First-principles data

r²SCAN run on (101̄0)-oriented LiCu₂Sn surface in P6₃/mmc finished: surface energy = 0.93 J/m2
r2SCAN+rVV10 run on (103)-oriented PbYBiZrO₆ surface in P4bm (remark: perhaps lowered by a distortion) finished: surface energy = 0.95 J/m2
r²SCAN run on Y₂Sc₄Si₆O₂₁ in C2 finished: volume = 11.9 Å³/atom
r2SCAN+U run on MoO₃ in P6₃ finished: bulk modulus = 80 GPa
PBEsol run on Hf₄MoN₂ in I4/mmm finished: density = 13.44 g/cm³, energy above competing phases = 46 meV/atom, states at Fermi level = 0.56 per eV per atom
the Boltzmann equation for a metal (r2SCAN, scaled by Ziman's formula, with PBEsol's spin-orbit correction) run on Li₂PtGe in F4̄3m, spin-orbit: if heavy finished: phonon-limited resistivity at 77 K by Ziman's formula in r2SCAN, with any correction for spin-orbit coupling = 2.41 μΩ cm
r²SCAN run on (321)-oriented Pd₃CuIn₄ surface in Im3̄m finished: surface energy = 0.92 J/m2
r²SCAN run on Li₂Ba₆AgRe₃N₁₂ in P2₁/m finished: formation energy = -0.90 eV/atom
r2SCAN+rVV10 run on InF₂ in Fm3̄m finished: volume = 14.4 Å³/atom
r2SCAN+rVV10 run on CuAu3Ga4Te8 in P-4 finished: magnetic moment = 0.00 μB/atom
HSE06 run on ordered PbHf₀.₅Ti₀.₅O₃ in R3m finished: electronic permittivity = 5.64, lowest optical vibration at Γ = 35 cm⁻¹, highest vibration at Γ, with the longitudinal shift = 821 cm⁻¹
Boltzmann equation in r2SCAN run on Cs2La2(SeO3)(TeO3)I4 in Pm, temperature: 300 finished: mean width of the phonons, as a share of their frequency, at 300 K by the Boltzmann equation in r2SCAN = 9.30 %